Simulation summary

## the gas-phase dissociative ionization e⁻ + CrI2 → CrI + I⁺ + 2 e⁻
B2GP-PLYP-D3(BJ)//ωB97X-D3(BJ) results
remark: not checked against measurements; includes a large, rough spin-orbit shift
thermochemical threshold at 0 K: 12.64 eV

## free-standing cubic (P-43m) HfO2(111) slab with 5 cation layers, 2 substitutional (NH)_O per 44 Å² of each surface
r2SCAN+rVV10 results
remark: not checked against measurements; the film left that phase as it relaxed, and what it became depends on the search; sensitive to the arrangement of H
mean cation–O bond length for 3-coordinate O on the higher-vacuum-level side: 2.14 angstrom
avg. O Bader charge (bound to 3 cations, higher-E_vac face): -1.33 e
mean cation–O bond length for 4-coordinate O on the higher-vacuum-level side: 2.20 angstrom
avg. O Bader charge (bound to 4 cations, higher-E_vac face): -1.32 e